Calculated properties

According to ωB97M-V/C-PCM//B3LYP-D4, Ge–Ge bond breaking in Ge(GeH3)2(OH)–GeH3 by hydrolysis under acid (H3O⁺) in aqueous medium, a molecular model of germanium (3 further explicit waters, etchant at 1 mol/L, direct path with no adduct) (remark: this method missed its lab check; probably too high, as the hydronium must stay beside the bond; ωB97M-V's barriers for Ge and SiGe are far above those from measured etch rates) has a Gibbs free energy of activation ΔG‡ at 25 °C for the greatest climb from the reactants or any previously reached minimum of 184.7 kJ mol⁻¹ and a log₁₀(k_TST/s⁻¹) per bond (25 °C, [etchant] = 1 M) of -19.6.
According to ωB97M-V/C-PCM//B3LYP-D4, the hydrolysis of the Si-Si bond in SiH2(SiH3)-SiH3 (a cluster model of silicon) in aqueous solution (no further explicit waters, etchant at 1 mol/L, direct path with no adduct) (remark: this method missed its lab check) has a Gibbs free energy of activation ΔG‡ at 25 °C for the greatest climb from the reactants or any previously reached minimum of 179.3 kJ mol⁻¹ and a base-10 logarithm of the per-bond Eyring rate (s⁻¹) in neat water at 25 °C of -18.6.
At the DLPNO-CCSD(T)/CBS//B3LYP-D4 plus ωB97M-V/SMD solvation level, the aqueous cleavage of the Si-H bond of Si(SiH3)3-H (a cluster model of silicon) by OH⁻ (1 further explicit water, etchant at 1 mol/L, associative path) (remark: this method missed its lab check; with so few waters the barrier may be far off) shows a Gibbs free energy of activation ΔG‡ at 25 °C for the greatest climb from the reactants or any previously reached minimum of 59.6 kJ mol⁻¹ and a log₁₀(k_TST/s⁻¹) per bond (25 °C, [etchant] = 1 M) of 2.4.
According to PBE0-D3(BJ)/SMD//B3LYP-D4, the aqueous SiH2(OH)-H + H2O reaction (Si-H cleavage) (3 further explicit waters, in pure water, an alternative to the lowest path found, direct path with no adduct) (remark: this method missed its lab check) has a Gibbs free energy of activation ΔG‡ at 25 °C for the greatest climb from the reactants or any previously reached minimum of 97.1 kJ mol⁻¹.
According to LC-ωPBE-D3(BJ)/SMD//B3LYP-D4, the aqueous cleavage of the Si-Si bond of SiF-Si at a corner of a ten-atom cage cut from silicon and capped with H, as on a (111) face (a cluster model of silicon) by HF with H3O⁺ (3 further explicit waters, etchant at 1 mol/L, its parts already together, associative path) (remark: this method missed its lab check) has a Gibbs free energy of activation ΔG‡ at 25 °C for the greatest climb from the reactants or any previously reached minimum of 144.2 kJ mol⁻¹ and a log10 of the pseudo-first-order Eyring rate constant per bond in s⁻¹ at 25 °C and 1 mol/L preassociated etchant of -12.5.
At the ωB97M-V/SMD//B3LYP-D4 level, aqueous-phase Si–N bond breaking by HF in silicon nitride modeled by the Si(NH2)3-NH2 cluster (2 further explicit waters, etchant at 1 mol/L, associative path) (remark: this method missed its lab check; ωB97M-V's Si-N barriers are far below those from measured etch rates) shows a Gibbs free energy of activation ΔG‡ at 25 °C for the greatest climb from the reactants or any previously reached minimum of 14.3 kJ mol⁻¹ and a log₁₀(k_TST/s⁻¹) per bond (25 °C, [etchant] = 1 M) of 10.3.
At the r2SCAN-D4/SMD//B3LYP-D4 level, Ta-N bond breaking by aqueous HF etchant on surface-oxidized Ta nitride (surface cluster model TaO(OH)2-NHTaO(OH)2) (3 further explicit waters, etchant at 1 mol/L, a path on which the metal first binds the new group) (remark: this method missed its lab check; the metal has fewer neighbors than in many solids, so may react far more easily than its film; the metal may hold too few waters; ωB97M-V's barriers on metals are below measured ones; forms with a further bridge, which can be much lower, were left out) shows a Gibbs free energy of activation ΔG‡ at 25 °C for the greatest climb from the reactants or any previously reached minimum of 47.2 kJ mol⁻¹ and a log₁₀(k_TST/s⁻¹) per bond (25 °C, [etchant] = 1 M) of 4.5.
At the ωB97M-V/SMD//B3LYP-D4 level, the wet-chemical oxidation of the Ge-Si bond in SiGe (Ge(SiH3)3-SiH3 cluster) by F⁻-containing aqueous H2O2 (3 further explicit waters, etchant at 1 mol/L, its parts already together, a third alternative to the lowest path found, multistep oxidation) (remark: this method missed its lab check; ωB97M-V's barriers for Ge and SiGe are far above those from measured etch rates) shows a Gibbs free energy of activation ΔG‡ at 25 °C for the greatest climb from the reactants or any previously reached minimum of 92.3 kJ mol⁻¹.
According to r2SCAN-D4/SMD//B3LYP-D4, H3PO4-induced splitting of Sn(OH)3-OSn(OH)3 (SnO2 model cluster) at its Sn–O bond under aqueous conditions (4 further explicit waters, etchant at 1 mol/L, a path on which the metal first binds the new group) (remark: this method missed its lab check; rough, as its top isn't a saddle; the metal has fewer neighbors than in many solids, so may react far more easily than its film; the metal may hold too few waters; ωB97M-V's barriers on metals are below measured ones; forms with a further bridge, which can be much lower, were left out) has a Gibbs free energy of activation ΔG‡ at 25 °C for the greatest climb from the reactants or any previously reached minimum of 44.0 kJ mol⁻¹ and a log₁₀(k_TST/s⁻¹) per bond (25 °C, [etchant] = 1 M) of 5.1.
According to LC-ωPBE-D3(BJ)/SMD//B3LYP-D4, the rupture of the Si–N linkage upon OH⁻ attack on Si(NH2)2F–NHSiH3 (a molecular model of silicon nitride) in aqueous media (6 further explicit waters, etchant at 1 mol/L, an alternative to the lowest path found, associative path) (remark: this method missed its lab check; ωB97M-V's Si-N barriers are far below those from measured etch rates) has a Gibbs free energy of activation ΔG‡ at 25 °C for the greatest climb from the reactants or any previously reached minimum of 48.2 kJ mol⁻¹.
At the r2SCAN-D4/SMD//B3LYP-D4 level, the cleavage of the W–O bond by aqueous F⁻ in the WO2(OH)-OWO2OH cluster model of WO3 (6 further explicit waters, etchant at 1 mol/L, a path on which the metal first binds the new group) (remark: this method missed its lab check; the metal has fewer neighbors than in many solids, so may react far more easily than its film; the metal may hold too few waters; ωB97M-V's barriers on metals are below measured ones; forms with a further bridge, which can be much lower, were left out) shows a Gibbs free energy of activation ΔG‡ at 25 °C for the greatest climb from the reactants or any previously reached minimum of 43.5 kJ mol⁻¹ and a log₁₀(k_TST/s⁻¹) per bond (25 °C, [etchant] = 1 M) of 5.2.
At the PBE0-D3(BJ)/SMD//B3LYP-D4 level, the aqueous-phase oxidation of Si(SiH3)2F-SiH3 (a model cluster for silicon) by ClO⁻ at the Si-Si bond (3 further explicit waters, etchant at 1 mol/L, an alternative to the lowest path found, multistep oxidation) (remark: this method missed its lab check; rough, as a constrained structure stands in for a saddle; only the oxidant's O transfer was searched, and its Cl transfer may be much faster) shows a Gibbs free energy of activation ΔG‡ at 25 °C for the greatest climb from the reactants or any previously reached minimum of 45.1 kJ mol⁻¹.
According to PBE0-D3(BJ)/SMD//B3LYP-D4, water-induced Zr–O bond scission in aqueous Zr(OH)3-OZr(OH)3 (a molecular model of ZrO2) (3 further explicit waters, in pure water, hydrolysis) (remark: this method missed its lab check; the metal has fewer neighbors than in many solids, so may react far more easily than its film; the metal may hold too few waters; ωB97M-V's barriers on metals are below measured ones; forms with a further bridge, which can be much lower, were left out) has a Gibbs free energy of activation ΔG‡ at 25 °C for the greatest climb from the reactants or any previously reached minimum of 45.8 kJ mol⁻¹ and a base-10 logarithm of the per-bond Eyring rate (s⁻¹) in neat water at 25 °C of 4.8.
At the ωB97M-V/SMD//B3LYP-D4 level, the aqueous-phase oxidation of SiF3-Ge(GeH3)3 (a model cluster for SiGe) with H2O2 at the Si-Ge bond (3 further explicit waters, etchant at 1 mol/L, multistep oxidation) (remark: this method missed its lab check; ωB97M-V's barriers for Ge and SiGe are far above those from measured etch rates) shows a Gibbs free energy of activation ΔG‡ at 25 °C for the greatest climb from the reactants or any previously reached minimum of 67.8 kJ mol⁻¹, a log₁₀(k_TST/s⁻¹) per bond (25 °C, [etchant] = 1 M) of 0.9 and a base-10 logarithm of the second-order rate constant per bond in L/(mol·s) from the Eyring equation at 25 °C and infinite dilution of 0.9.
According to ωB97M-V/C-PCM//B3LYP-D4, water-induced W–O bond scission in aqueous WO2(OH)-OWO2OH (a molecular model of WO3) (no further explicit waters, etchant at 1 mol/L, hydrolysis) (remark: this method missed its lab check; the metal has fewer neighbors than in many solids, so may react far more easily than its film; the metal may hold too few waters; ωB97M-V's barriers on metals are below measured ones; forms with a further bridge, which can be much lower, were left out) has a Gibbs free energy of activation ΔG‡ at 25 °C for the greatest climb from the reactants or any previously reached minimum of 54.6 kJ mol⁻¹ and a base-10 logarithm of the per-bond Eyring rate (s⁻¹) in neat water at 25 °C of 3.2.
According to LC-ωPBE-D3(BJ)/SMD//B3LYP-D4, NH3-assisted hydrolysis of the Si–O bond of Si(OH)2–O in the cyclic cluster Si(OH)2O(SiH2O)4 modelling SiO2, in aqueous solution (3 further explicit waters, etchant at 1 mol/L, associative path) (remark: this method missed its lab check) has a Gibbs free energy of activation ΔG‡ at 25 °C for the greatest climb from the reactants or any previously reached minimum of 60.0 kJ mol⁻¹ and a log₁₀(k_TST/s⁻¹) per bond (25 °C, [etchant] = 1 M) of 2.3.
At the ωB97M-V/SMD//B3LYP-D4 level, the aqueous cleavage of the Ge-Ge bond of GeH2(OH)-GeH3 (a cluster model of germanium) by F⁻ with NH4⁺ (3 further explicit waters, etchant at 1 mol/L, its parts already together, associative path) (remark: this method missed its lab check; ωB97M-V's barriers for Ge and SiGe are far above those from measured etch rates) shows a Gibbs free energy of activation ΔG‡ at 25 °C for the greatest climb from the reactants or any previously reached minimum of 125.6 kJ mol⁻¹ and a log10 of the pseudo-first-order Eyring rate constant per bond in s⁻¹ at 25 °C and 1 mol/L preassociated etchant of -9.2.
At the PBE0-D3(BJ)/SMD//B3LYP-D4 level, aqueous-phase rupture of the Ge–H bond of GeH3-H by the OH⁻ anion, with the N(CH3)4⁺ cation (3 further explicit waters, etchant at 1 mol/L, its parts already together, associative path) (remark: this method missed its lab check; rough, as its top isn't a saddle; ωB97M-V's barriers for Ge and SiGe are far above those from measured etch rates) shows a Gibbs free energy of activation ΔG‡ at 25 °C for the greatest climb from the reactants or any previously reached minimum of 114.2 kJ mol⁻¹ and a log10 of the pseudo-first-order Eyring rate constant per bond in s⁻¹ at 25 °C and 1 mol/L preassociated etchant of -7.2.
According to ωB97M-V/SMD//B3LYP-D4, the breaking of the Si–H bond in SiF3-H by aqueous NH2O⁻ (3 further explicit waters, etchant at 1 mol/L, associative path) (remark: this method missed its lab check) has a Gibbs free energy barrier at 25 °C (largest rise from the reactants or any preceding minimum, including off-path minima) of 49.8 kJ mol⁻¹ and a log₁₀(k_TST/s⁻¹) per bond (25 °C, [etchant] = 1 M) of 4.1.
According to LC-ωPBE-D3(BJ)/SMD//B3LYP-D4, NH3-mediated Si–Ge bond hydrolysis in SiH(GeH3)2–GeH3 (SiGe cluster model) in water (3 further explicit waters, etchant at 1 mol/L, an alternative to the lowest path found, associative path) (remark: this method missed its lab check; rough, as a constrained structure stands in for a saddle; a structure keeps a stray imaginary mode; ωB97M-V's barriers for Ge and SiGe are far above those from measured etch rates) has a Gibbs free energy of activation ΔG‡ at 25 °C for the greatest climb from the reactants or any previously reached minimum of 98.5 kJ mol⁻¹.
According to LC-ωPBE-D3(BJ)/SMD//B3LYP-D4, the aqueous Si(OSiH3)F2-OSiH3 + HF2⁻ reaction (Si–O cleavage, SiO2 cluster model) (4 further explicit waters, etchant at 1 mol/L, an alternative to the lowest path found, associative path) (remark: this method missed its lab check) has a Gibbs free energy of activation ΔG‡ at 25 °C for the greatest climb from the reactants or any previously reached minimum of 37.2 kJ mol⁻¹.
At the ωB97M-V/SMD//B3LYP-D4 level, the oxidative attack of aqueous HO2⁻ on the Si–Sn bond of the SiH2(OH)–SnH3 cluster model of SiGeSn (3 further explicit waters, etchant at 1 mol/L, multistep oxidation) (remark: this method missed its lab check) shows a Gibbs free energy of activation ΔG‡ at 25 °C for the greatest climb from the reactants or any previously reached minimum of 31.7 kJ mol⁻¹, a log₁₀(k_TST/s⁻¹) per bond (25 °C, [etchant] = 1 M) of 7.2 and a base-10 logarithm of the second-order rate constant per bond in L/(mol·s) from the Eyring equation at 25 °C and infinite dilution of 9.6.
At the PBE0-D3(BJ)/SMD//B3LYP-D4 level, the Si-N bond-breaking reaction in wet etching of silicon nitride by aqueous F⁻ (cluster model Si(NH2)2(OH)-NHSiH3) (4 further explicit waters, etchant at 1 mol/L, an alternative to the lowest path found, associative path) (remark: this method missed its lab check; ωB97M-V's Si-N barriers are far below those from measured etch rates) shows a Gibbs free energy of activation ΔG‡ at 25 °C for the greatest climb from the reactants or any previously reached minimum of 77.9 kJ mol⁻¹.
According to ωB97M-V/C-PCM//B3LYP-D4, the aqueous cleavage of the Ge-Ge bond of GeH2-Ge on an edge of a ten-atom cage cut from germanium and capped with H, as on a (100) face (a cluster model of germanium) by F⁻ (3 further explicit waters, etchant at 1 mol/L, direct path with no adduct) (remark: this method missed its lab check; ωB97M-V's barriers for Ge and SiGe are far above those from measured etch rates) has a Gibbs free energy of activation ΔG‡ at 25 °C for the greatest climb from the reactants or any previously reached minimum of 150.9 kJ mol⁻¹ and a log₁₀(k_TST/s⁻¹) per bond (25 °C, [etchant] = 1 M) of -13.6.